| crystal | symmetry | system | method | remark | result | expt. |
|---|---|---|---|---|---|---|
| RbBa2O6At | R-3 | - | r²SCAN+D3(BJ)-ATM | - | formation energy per atom -1.8 eV atom⁻¹ | - |
| CrB-type NiB | - | - | DFT (r2SCAN) | - | lowest optical-branch frequency at the BZ center (negative for an imaginary mode) 204.3 1/cm | - |
| NiAs-type ScTe | - | +1.5% [11-20] uniaxial strain | TM | - | DOS within ~0.2 eV of EF 0.777 states/eV per atom; applied uniaxial stress (σ > 0 for tension) 0.958 GPa | - |
| B3 AlAs | - | +2% equibiaxial strain in (111) | PBEsol+D4 | - | total (electronic + ionic) dielectric constant 12 | unstrained AlAs (zincblende, F-43m): static permittivity = 10.06 |
| ZrPt2S2Te4 | P3m1, #156 | - | rVV10 | without LO-TO splitting | highest Γ-point phonon frequency 277 1/cm | - |
| TiTa2Ge2Si4 | C222, #21 | - | DFT (r2SCAN) | - | formation energy per atom -0.4 eV atom⁻¹ | - |
| Ir2Rh3Al5 | P4/mmm, #123 | - | vdW-DF3-opt2 | doubtful: it includes the strain energy of another functional's geometry | formation energy per atom -1.0 eV atom⁻¹ | - |
| Ga2Al2P3As | P3m1 | - | hybrid DFT (HSE06) | - | calculated min. direct gap 1.975 eV | - |
| Mg2Zn5STe6 | R3m, #160 | - | DFT (PBEsol) | without LO-TO splitting | highest Γ-point phonon frequency 366 1/cm | - |
| SrCa3Te2S2 | Cmmm, #65 | -0.75% equibiaxial strain in (001) | AK13 | - | ε∞ (isotropic average) 4.645; long-wavelength refractive index n∞ averaged over polarisation directions 2.155 | - |
| Ta3Ir | Pm-3n, #223 | - | DFT-LDA | - | mean atomic volume 16 Å3/atom | - |
| Y2ScAl6 | P6/mmm, #191 | - | LDA (VWN) | - | DOS within ~0.2 eV of EF 0.385 states/eV per atom | - |